r²SCAN+U predicts that tetragonal BaLaCr2O6 in P4/mmm, #123 has a net magnetic moment of 0.00 μB/atom.
r²SCAN+U gives tetragonal RbFe2F7 in P4/mmm, #123 a calculated band gap of 3.89 eV.
r2SCAN meta-GGA gives tetragonal ordered Cs0.5Li0.5ZnBr3 in I4/mcm, #140 an electronic permittivity by r2SCAN of 2.77.
HSE06 hybrid DFT predicts that rhombohedral ordered In0.5Al0.5Sb in R3m, #160 has a calculated least direct gap of 1.08 eV.